Simulation summary

Q: What does GGA-PBEsol give for Zr at the Σ13 (510)[001] symmetric tilt grain boundary in fcc Cu (0.98 nm² per solute atom) (remark: the same calculation in r2SCAN missed its lab check)?
A: The E_seg at the most favorable segregation site, relative to a substitutional site in bulk Cu (negative if bound) is -1.83 eV.